First-principles data

Y₂CO (space group R3̄m), (101̄0)-oriented surface, d_slab = 5.0 Å by DFT-r2SCAN -> work function 3.38 eV
Ga₃Ti (space group Pm3̄m), (111)-oriented surface, d_slab = 6.8 Å by DFT (LDA) -> work function 4.51 eV
ordered Mg₀.₅Zn₀.₅O, slab model of the (110) surface, film thickness ~8 Å, {100}-oriented with respect to the parent cubic axes, Fe in place of the outermost Zn by DFT-PBEsol -> work function 2.71 eV
CuScAsCl (space group R3m), sheet, 2 layers by DFT (LDA) (remark: doubtful) -> work function 3.88 eV
TiSi (space group Cmmm), (010) surface, 12.7 Å film by DFT-PBE -> work function 3.57 eV
Fe3C, (100) film, about 8 Å thick, with Co for the outermost Fe by revPBE -> work function 3.72 eV
Hf₄CN₃ (space group R3̄m), (112̄0)-oriented surface, d_slab = 4.8 Å by DFT-r2SCAN -> work function 3.51 eV
C49 TiSi2 (space group Cmcm), (001) surface, 10.6 Å film by revPBE -> work function 4.16 eV [observed: TiSi2 (Fddd): work function = 3.95 eV]
PtTiSi (space group Pnma), (010)-oriented surface, d_slab = 9.5 Å by DFT-r2SCAN -> work function 4.71 eV
NiIrGe₂ (space group Pmn2₁), (100)-oriented surface, d_slab = 5.4 Å by DFT (LDA) -> work function 4.96 eV
GaTa₂Sc₂As (space group F222), (110)-oriented surface, d_slab = 9.1 Å by DFT-r2SCAN -> work function 3.70 eV
MoW₂N₃ (space group P6̄m2), (112̄0)-oriented surface, d_slab = 4.3 Å by DFT-PBE -> work function 4.05 eV